* reaction Rh(C2H4)2(Cp)* → Rh(cyclo[CCHCHCHCH])(C2H4)2* + H* on Rh(211) precovered with 7.9 NH per nm², in-plane cell area 1.78 nm²: rev-vdW-DF2 (remark: this method missed its lab check on clean surfaces' barriers; the clean surface was searched harder than the layer; it binds differently on the clean surface; the clean surface's value is doubtful) ETS(covered) − ETS(clean), both relative to the gas phase 2.59 eV
* interstitial B near the interface of Si4O5N2 on Si(001), 0.5 Å into the amorphous Si4O5N2 from interface 2, bonded to 1 O + 2 Si at charge +1, bonded to 1 N + 1 O + 1 Si at charge -1, Fermi level at the VBM of Si, against α-rhombohedral B: r²SCAN (remark: one site in one model; not checked against measurements) E_f (q = 0) 2.56 eV
* amorphous ternary oxide containing indium and gallium in a mole ratio of 1 to 1, In atom (bonded to 5 O; 3.73 Å from the defect) at an O vacancy (charge +2; the missing O was bonded to 1 In and 2 Ga; nearest metals In at 2.4 Å, Ga at 2.9 Å, In at 3.3 Å, Ga at 3.4 Å and Ga at 3.5 Å): LAK on r2SCAN geometries (remark: such values missed their lab check, which had only other elements; a learned potential made the glass; includes a lasting rearrangement of the glass; the sign means little, as η is near 1) ¹¹⁵In NMR quadrupolar coupling parameter C_Q -106 MHz
* OH⁻-induced splitting of SiF3-N(CH3)2 (SiCN model cluster) at its Si–N bond under aqueous conditions, 3 additional explicit water molecules, 1 M etchant, associative mechanism: r2SCAN-D4/SMD//B3LYP-D4 (remark: this method missed its lab check) ΔG(INT3, adduct) vs. separated reactants at 25 °C -78.9 kJ/mol, G_rel of the product complex (25 °C, reference: infinitely separated reactants) -119.3 kJ/mol
* monoclinic ZrO2, F–Y complex (F_O–Y_Zr), energetically preferred configuration in each charge state: HSE06 (remark: the supercell may bias an open shell's anisotropy; unreliable, as a carrier is only weakly bound; not checked against measurements) (0/-1) charge transition level above the VBM at -1.5% hydrostatic volume change 5.258 eV, (0/-1) charge transition level above the VBM at +1.5% hydrostatic volume change 5.186 eV, ε(0/-1) − E_VBM at -2% biaxial (001) strain 5.361 eV, ε(0/-1) − E_VBM at +2% biaxial (001) strain 5.117 eV, (0/-1) charge transition level above the VBM at -1% strain under uniaxial stress along [100] 5.264 eV, (0/-1) charge transition level above the VBM at +1% strain under uniaxial stress along [100] 5.163 eV
* inward migration of oxygen at the Al/Ni-terminated (110) surface of NiAl, initial state: most stable surface site, final state: most stable subsurface site down to 2.15 Å, moving atom: the most weakly adsorbed of 4 O per cell (5.7 nm⁻²), others remain adsorbed: BEEF-vdW + harmonic transition-state theory on rescaled rev-vdW-DF2 geometries and vibrations (remark: not checked against measurements; metastable, as a structure with another adatom moved lies lower; the saddle leads to a state with another adatom moved) log₁₀ rate constant (s⁻¹) at 200 °C -7.0, log₁₀ rate constant (s⁻¹) at 300 °C -3.5, log₁₀ rate constant (s⁻¹) at 400 °C -1.1
* the reaction CH3CH2CH2* → CH3CHCH2* + H* on Al/Cu-terminated θ-CuAl2(101): RPBE//rev-vdW-DF2 forward barrier Ea,fwd, referenced to the adsorbed reactant 1.29 eV
* 4H-SiC, Mo substituting for Si, 4H polytype, quasi-cubic silicon site, q = +1, 1 unpaired spin, without phonon-carrier scattering, defect density 1e20 cm⁻³, orientation-averaged: PBEsol (partly with r2SCAN force constants) + T-matrix and Boltzmann transport (remark: the same calculation in r2SCAN missed its lab check on dopants that give free carriers; the defect's scattering is probably a little low; leaves out scattering by the defect's spin or reorientation; rough, as its electronic state depends on the k-points; the force constants are rough; sensitive to a small gap between the defect's levels) decrease in the lattice contribution to the thermal conductivity at 300 K 65 %, defect contribution to the thermal resistivity at 300 K 4.4 m K/kW
* gallium nitride GaN, Au substituting for Ga, charge 0, spin 1, about Cs symmetry, nucleus: Ga with 4 N at 1.94 to 1.95 Å, 3.24 Å from the atom with the most spin, mean of 2 alike: HSE06 (remark: the ground state is unsure) ⁶⁹Ga quadrupole coupling constant 6.89 MHz, asymmetry parameter η 0.29, net spin within the atom's Voronoi cell -0.001 electrons, Ns↑ − Ns↓ in the atom's PAW sphere -0.003 electrons, PAW-sphere p spin population of the atom -0.004 electrons, d-projected spin magnetization within the atom's PAW sphere 0.005 electrons
* RuSi (space group Pm-3m), Sb on Si's site, rich limits set by the pure elements or spontaneous vacancies, ignoring other compounds: optB86b-vdW on r2SCAN geometries (remark: not checked against measurements) solution energy of Sb under Ru-rich conditions, relative to bulk Sb 2.18 eV, solution energy of Sb under Si-rich conditions, relative to bulk Sb 2.78 eV
* perovskite BaTiO3 with 1 La for Ba and 1 Ga for Ti in 8 formula units, one quasi-random cell, stress-free, space group R3m, pseudocubic axes a ≤ b ≤ c: LDA (remark: not checked against measurements) cell parameter a 3.931 Å, length of lattice vector b 3.931 Å, cell length c 3.931 Å, volume per formula unit 60.73 Å^3, mean bridging-anion bond angle between neighbouring octahedra 175.5 °, maximum deviation of the cell angles from 90° 0.1 °
* zinc-blende AlP, Ir substituting for Al: r2SCAN with HSE06 band edges maximum stable charge state, q_max 2 e, lowest charge state that is stable -1 e